[DD-PBE0 on HSE06 geometries] alpha-quartz silica, Fe_i center, charge +1, spin 3/2, about C2 symmetry, nucleus: O with 2 Si at 1.64 to 1.65 Å and 1 Fe at 2.11 Å, 2.11 Å from the atom with the most spin, mean of 2 alike: isotropic hyperfine parameter a for ¹⁷O = -6.67 MHz, anisotropic part b of the ¹⁷O hyperfine interaction (A∥ = a_iso + 2b) = -1.13 MHz, nuclear quadrupole coupling constant of ¹⁷O = -5.06 MHz, net unpaired spin inside the atomic Voronoi polyhedron = 0.021 electrons
[GGA-PBEsol] polar Pca2₁ HfO2 containing Zn on 9.38% of cation sites together with compensating O-site vacancies on 4.69% of O sites, stress-free, one quasi-random Hf29Zn3O61 cell (remark: not checked against measurements): lattice parameter a = 5.186 Å, lattice constant b = 5.017 Å, unit-cell dimension along the c axis = 5.050 Å
[harmonic transition-state theory on rev-vdW-DF2] elementary step WCl6(ads) + H(ads) → WCl5(ads) + HCl(ads) on tetragonal WSi2(112) with Si termination (remark: this method missed its lab check on barriers; only an estimate, as no saddle converged): log10 of the forward reaction rate per site in s⁻¹ at unit coverages and 200 °C = -0.3, log10 of the forward reaction rate per site in s⁻¹ at unit coverages and 300 °C = 1.9, log10 of the forward reaction rate per site in s⁻¹ at unit coverages and 400 °C = 3.5, log10 of the backward rate constant in site⁻¹ s⁻¹ at 300 °C and unit coverages = 3.2
[rev-vdW-DF2] cluster of 5 Mo atoms on a WSe2 monolayer, lowest form found, unreacted with the surface (remark: the same calculation in r2SCAN+rVV10 missed its lab check; rests on an intact structure that is metastable against reacting with the surface): energy cost of splitting off one atom as an isolated adatom = 4.27 eV, binding energy relative to separate adsorbed clusters of 3 and 2 atoms (positive if bound) = 4.28 eV